First-principles data

Calculations on an AbC AbC-stacked parallel MgCl2-on-ZrS2 heterobilayer (atomic planes listed from the bottom, A/B/C for anions, layers strained to share one in-plane unit cell) with optB86b-vdW (remark: not checked against measurements) yield an interlayer separation measured between the facing planes of atoms of 3.036 Å, a potential step (top vacuum minus bottom vacuum) of 105.8 mV, a rigid-layer shear mode frequency of 20.7 cm-1 and an ω_LBM (rigid layers) of 42.1 cm-1.
Calculations on a bilayer of H-WSTe (Te-W-S from the bottom) on H-WSTe (S-W-Te from the bottom) in AbA BaB stacking (bottom-up stacking notation, uppercase anions) with r2SCAN+rVV10 (remark: not checked against measurements) yield an interlayer separation measured between the facing planes of atoms of 3.619 Å, a rigid-layer shear mode frequency of 16.6 cm-1 and an ω_LBM (rigid layers) of 24.6 cm-1.